Calculated properties

At the rigid-ion Morse (force field) level, ilmenite-type ZnSnO3 (space group R-3, No. 148) (+1% strain along the [0001] axis, no transverse cell relaxation) shows a strain energy per atom of 0.796 meV atom⁻¹ and a uniaxial stress (tension positive) of 2.240 GPa.
At the GGA-PBEsol level, Ca2ScAgS4 (space group P2/m) (+2.4% uniaxial strain along [100]) shows a strain energy per atom of 3.200 meV atom⁻¹ and a uniaxial stress (tension positive) of 2.179 GPa.
According to GGA-PBEsol, AgGaSeSO8 (space group C2/m, No. 12) (100% unlike-species pairs, C2/m ordering) has a photon energy at which the absorption coefficient reaches 10 μm⁻¹ of 4.008 eV, a reflectance at 589 nm of 12.22 %, a refractive index n (λ = 589 nm) of 2.068, an extinction coefficient at 589 nm of 0.103, a refractive index n (λ = 193 nm) of 1.983 and an extinction coefficient at 193 nm of 0.546.
At the HSE level, Sr2InBiO2Te3 (space group Cm, No. 8) shows a theoretical density of 5.966 g/cm^3, an average nearest-neighbor distance of 2.451 Å, a lattice parameter along the a axis of 14.24 Å, a cell parameter along the b axis of 4.194 Å, a lattice parameter c of 10.25 Å and an angle β between the conventional lattice vectors a and c of 123.8 °.
At the WC level, AlNbO4 (space group Cmcm, No. 63) shows a calculated energy gap of 3.60 eV.
According to PET-OMAD-S (machine-learned potential), Hf3Zr3PdSb2 (space group P-62m) (+1.5% biaxial strain in the (0001) plane) has an atomic volume of 21.2 Å3/atom.
At the PET-MAD-S 1.6 (machine-learned potential) level, Zr3AlP (space group Cmcm) shows a polycrystalline shear modulus in the Voigt-Reuss-Hill approximation of 48.92 GPa, an aggregate Young's modulus Y (VRH) of 128.5 GPa, a Hill-averaged Poisson ratio of 0.313, a longitudinal sound velocity vl (polycrystalline) of 5.802 km s⁻¹, a vt (polycrystal) of 3.027 km s⁻¹ and an elastic Debye temperature θD of 367.7 K.
According to HSE, KHg2PSe4 (space group I222, No. 23) has a calculated smallest direct gap of 1.045 eV and a directional harmonic mean hole mass ⟨1/mh*⟩⁻¹ of 0.319 m0.
According to vdW-DF2, Ru2CoNiAl4 (space group P4/mmm, No. 123) (33% unlike-species pairs, P4/mmm ordering) has an atomic volume of 13.4 Å3/atom.
At the GGA-PBEsol level, Ti4InGaC2 (space group R-3m, No. 166) shows a formation energy from the elements of -0.77 eV per atom.
According to HSE06+D3(BJ), Eu4PdCuZn2 (space group P-6m2, No. 187) has an atomic volume of 29.1 Å3/atom.
At the GGA-PBEsol level, Na3ClBr2 (space group P-3m1, No. 164) shows a directional harmonic mean hole mass ⟨1/mh*⟩⁻¹ of 1.082 m0, a polycrystalline shear modulus in the Voigt-Reuss-Hill approximation of 13.03 GPa, an aggregate Young's modulus Y (VRH) of 32.83 GPa, an elastic stiffness coefficient c11 of 39.18 GPa and an elastic stiffness coefficient c12 of 13.30 GPa.
According to r²SCAN, Na3LuCl6 (space group R-3, No. 148) has a bulk modulus B of 24 GPa.
According to PET-OMat-S (machine-learned potential), CoPd2Ni2 (space group I4mm, No. 107) has a formation energy from the elements of 0.03 eV per atom.
According to HSE, Li2AuTaSe2S2 (space group Fmm2, No. 42) has a formation energy from the elements of -0.90 eV per atom.
According to HSE, Hf2Nb3MoC4 (space group P3m1) (remark: doubtful: the average over energy may be far from the value at the Fermi level itself, and can even change the other way) has a near-Fermi-level density of states (DOS, window half-width ≈ 0.2 eV) of 0.431 states/eV per atom.
According to PBEsol+DMFT, NbMn2Te6 (space group C2/m, No. 12) has a highest long-lived on-site d-electron moment in the paramagnetic (PM) phase of 2.798 Bohr magnetons and a max. d-shell μ_inst of 3.126 Bohr magnetons.
At the r²SCAN level, MgGeN2 (space group R-3m, No. 166) shows a theoretical density of 3.747 g/cm^3, an average nearest-neighbor distance of 1.822 Å, a lattice parameter along the a axis of 3.412 Å, a lattice parameter c of 16.48 Å and a mean distance between the magnesium site and the 6 closest atoms of 2.239 Å. When MgGeN2 (Pna21) is measured, the density is 4.41 g/cm³ (X-ray density, X-ray powder diffraction).
According to PET-OMat-S+D3(BJ) (machine-learned potential), Mg4Se2I3Br (space group Cm, No. 8) has an atomic volume of 26.8 Å3/atom.
According to r²SCAN, Ti3TaC3 (space group Cmcm, No. 63) has an atomic volume of 11.6 Å3/atom.
According to MACE-MPA-0+D3(BJ) (machine-learned potential), Cu2SrCaMg2Si2N6 (space group C2, No. 5) has a formation energy from the elements of -0.87 eV per atom.
At the HSE level, Ti2WAl2 (space group C2/m, No. 12) (+1.2% equibiaxial strain in (001)) shows an atomic volume of 16.2 Å3/atom.
At the vdW-DF3-opt1 level, C4H10O (space group P1, No. 1) shows a calculated smallest direct gap of 5.835 eV.
At the r²SCAN level, Ir2P5O12 (space group C2/m, No. 12) (remark: doubtful: it includes the strain energy of another functional's geometry) shows a formation energy from the elements of -1.21 eV per atom.
At the MACE-MPA-0 (machine-learned potential) level, PtCo3Al4 (space group P4/mmm, No. 123) shows a formation energy from the elements of -0.68 eV per atom.
At the rev-vdW-DF2 level, Mn2Fe5Pd (space group P4mm) shows a calculated energy gap of 0.00 eV.
According to PET-MAD-S 1.6 (machine-learned potential), Cs2PdF3I (space group Amm2, No. 38) has a formation energy from the elements of -2.14 eV per atom.
According to HSE06+BSE, YGeTaO6 (space group P312, No. 149) has a BSE refractive index at 589 nm of 2.132.
At the HSE level, LaGaH4F2 (space group I4/mmm, No. 139) (remark: doubtful: it includes the strain energy of another functional's geometry) shows a formation energy from the elements of -1.21 eV per atom.
At the GGA-PBEsol level, NpSi3 (space group P4/mmm, No. 123) shows a magnetic moment of 0.00 μB/atom.
At the BLYP level, ZrTiN2 (space group C2/m) shows a near-Fermi-level density of states (DOS, window half-width ≈ 0.4 eV) of 0.412 states/eV per atom.
At the WC level, L12 NbRu3 shows a near-Fermi-level density of states (DOS, window half-width ≈ 0.2 eV) of 1.139 states/eV per atom and an avg. Fermi velocity vF of 4.726 10⁵ m/s.